crystal	system	method	remark	Bader charge on C in the ground state [e]	Bader charge of C with the core hole (hole charge included) [e]	number of electrons gained by the adsorbate on core-hole formation from Bader analysis, which overestimates the charge transfer
α-cristobalite SiO2(101) with 4.9 single silanols per nm²	C atom (in C2H8NSi; bonded to 3 H and C) of the adsorbed product of the step O-SiH2(NEt2)* → O-SiH2(NHEt)* + CH2=CH2 (earlier: SiH2(NEt2)2 binds at O-H and loses NEt2 as HNEt2), coverage 0.61 per nm²	r2SCAN on r2SCAN+rVV10 geometries	the product may have lower forms	0.06	-1.08	0.06